Al on Hf's site in a stack of monoclinic HfO2(010) between TiN(001) electrodes with 7.5 more O per nm² (3.4 Å from the electrode's outer plane at interface 1, in the monoclinic HfO2, at a site bonded to 7 O, 9.4×10¹³ per cm²) was studied in DFT (r2SCAN) (remark: one site in one model; the defect moves or rebonds away from this site; includes a wider rearrangement of the stack; another form of the defect shifts it differently; only its sign was checked against measurements), where its ΔSBH for electrons (positive = increase in effective work function) equals 0.07 eV. oxygen vacancy in TiN(001)/a-ZrO2/TiN(001) stack with 5.2 extra O atoms per nm² (interface 1, a-ZrO2 side, 4.1 Å from the electrode's surface plane, site bonded to 3 Zr, 8.6×10¹³ /cm²) was studied in DFT (r2SCAN) (remark: one site in one model; only metastable here; includes a wider rearrangement of the stack; only its sign was checked against measurements), where its ΔSBH for electrons (positive = increase in effective work function) equals -0.25 eV.